Computed values

DD-PBE0 on HSE06 geometries run on diamond cubic Si in Fd-3m, B on Si's site next to interstitial Fe, charge 0, spin 3/2, about C3v symmetry, nucleus: Si with 4 Si at 2.36 to 2.47 Å and 1 Fe at 2.41 Å, 2.41 Å from the atom with the most spin, mean of 3 alike finished: net spin on the atom (in its Voronoi cell) = 0.074 electrons
DD-PBE0 on HSE06 geometries run on 4H-SiC in P63mc, Mg on Si's site next to interstitial H, 4H polytype, charge +1, spin 1, on the quasi-cubic site of Si, about Cs symmetry, nucleus: Si with 4 C at 1.87 to 1.89 Å, 1.87 Å from the atom with the most spin, mean of 2 alike finished: net spin on the atom (in its Voronoi cell) = 0.009 electrons